First-principles data

- HCl on Ru/Si-terminated CsCl-type RuSi(110) precovered with 6.2 P atoms per square nanometre, slab cell with a surface area of 0.97 nm²: r2SCAN+rVV10//rev-vdW-DF2 (remark: the same calculation in rev-vdW-DF2 missed its lab check on clean surfaces; it binds differently on the clean surface) change in adsorption energy from the clean surface (positive if weaker) 0.03 eV
- wurtzite gallium(III) nitride, In_Ga–Mn_Ga, charge +2, spin 1, about C1 symmetry, nucleus: Ga with 4 N at 1.92 to 2.05 Å, 3.19 Å from the atom with the most spin: HSE06 (remark: the isotropic part lacks core polarization) isotropic ⁶⁹Ga hyperfine coupling a 25.9 MHz, axial ⁶⁹Ga hyperfine coupling b (A∥ = a + 2b) 1.93 MHz
- monoclinic zirconium dioxide (P21/c, no. 14), La_Zr–V_O, charge +2, spin 1/2, on the O site with 3 Zr at a mean 2.09 Å, about C1 symmetry, nucleus: Zr with 6 O at 1.98 to 2.15 Å, 2.15 Å from the atom with the most spin: r2SCAN on HSE06 geometries (remark: the isotropic part is numerically unsure by about 3 MHz; the isotropic part lacks core polarization; in a test radical the isotropic part was over 25% off the all-electron value) isotropic ⁹¹Zr hyperfine coupling a 11.9 MHz
- rutile germania, Ir_Ge, net magnetization 2 μB (q = +1), 1 μB (q = 0): DD-r2SCAN mass-weighted displacement ΔQ between the charge states (+1/0) 0.86 amu^½ Å, largest displacement of an atom between the charge states (+1/0) 0.04 Å
- PbF2(111) in the β phase, reaction Pb(TMEDA)* + 2 F* → Pb vacancy + PbF2(TMEDA)(g) (TMEDA = tetramethylethylenediamine) at a top Pb atom (originally bonded to 7 F), 1.35 nm² slab cell: r2SCAN+rVV10 (remark: not checked against measurements; the vacancy's form may be peculiar to r2SCAN+rVV10) desorption energy of the etch product 2.50 eV
- SiH4(ad) on a Mo(110) slab preloaded with 1.7 acac ligands per nm², 1.75 nm² cell, acac: acetylacetonate: r2SCAN+rVV10//rev-vdW-DF2 (remark: the same calculation in rev-vdW-DF2 missed its lab check on clean surfaces; the layer rearranges into a higher form than its reference, and a lower one may exist; an adsorbed state may be short-lived; it may split as it lands; the search may have missed a lower arrangement of the layer; the clean surface's cell may differ in width) change in adsorption energy from the clean surface (positive if weaker) 0.13 eV
- ZrN (Fm-3m), in shear on (001) along [100], other stresses relaxed: r2SCAN strain energy (at 1.4% shear strain) 0.9 meV/atom, strain energy (at 3.5% shear strain) 5.8 meV/atom, strain energy (at 7% shear strain) 23.4 meV/atom, strain energy (at 10.5% shear strain) 53.3 meV/atom, strain energy (at 14% shear strain) 95.8 meV/atom, strain energy (at 17.5% shear strain) 150.7 meV/atom
- clean (10-10)-oriented GaN with a lone silicon atom in the closest of the like top-layer sites not bonded to the reaction site, reaction NH3(g) → NH2* + H* (dissociative adsorption; NH2 goes to the Ga atom and H to the N atom) at two bonded surface atoms (bare Ga and bare N), in-plane supercell area 1.32 nm²: HSE06-D3(BJ)//r2SCAN+rVV10 (remark: r2SCAN+rVV10 missed its lab check on barriers) transition-state energy (relative to the separated reactants) -0.86 eV, reverse barrier 1.27 eV
- free-standing Hf0.5Zr0.5O2 slab (parent phase: monoclinic P21/c, orientation: (110), cation layers: 8), hafnium planes alternating with zirconium planes, each surface having 1 oxygen atom(s) per 38 Å² cell replaced with 2 chlorine atoms apiece: one-shot HSE06 on r2SCAN+rVV10 orbitals and geometries (remark: not checked against measurements) surface energy (mean of both faces, relative to the crystal and free HCl and H2O at 0 K) 0.6 J/m², energy relative to the bulk monoclinic (P21/c) phase and free HCl and H2O at 0 K 167.6 meV per cation, energy of the crystal that it was cut from relative to the bulk monoclinic (P21/c) phase 0.1 meV per cation, energy change from the bare film (per O replaced by 2 Cl, taking up HCl and giving off H2O, negative if favorable) -2.101 eV, change in ionisation energy from the bare film (from the bulk band edge, mean of both faces) 2.70 eV
- the reaction HCOOH* → COOH* + H* on Rh(111) precovered with 1.3 acac per nm², 1.57 nm² cell, acac: acetylacetonate: r2SCAN+rVV10//rev-vdW-DF2 (remark: the same calculation in rev-vdW-DF2 missed its lab check on clean surfaces' barriers; any barrier to entering the layer is left out; the slab's lower magnetic state isn't used) energy of the transition state relative to the gas-phase reactant -0.63 eV
- the reaction Hf(HCl)Cp(NH)Cl2* → HfCp(NH)Cl2* + HCl* on Hf/N-terminated HfN(100): rev-vdW-DF2 (remark: this method missed its lab check; an adsorbate's ring lies on the surface, and has nearly left its metal; the barrier may be far too high, as the path may not begin at the reactant's lowest pose; only an estimate, as no saddle converged; a reactant or product has no intact minimum) activation barrier from the adsorbed reactant 0.52 eV
- hydroxylated m-HfO2(001) (7.6 bridging OH nm⁻²), reaction O-H* + (O)2GaMe* → (O)3Ga* + CH4 (later ligand exchange; following O-H* + GaMe3 → O-GaMe2* + CH4 and then O-H* + O-GaMe2* → (O)2GaMe* + CH4; the grafted Ga is bonded to three O of the surface), A_cell = 1.06 nm²: r2SCAN+rVV10 (remark: may be largely strain) zero-point correction to the reaction energy (to the separated products) -0.05 eV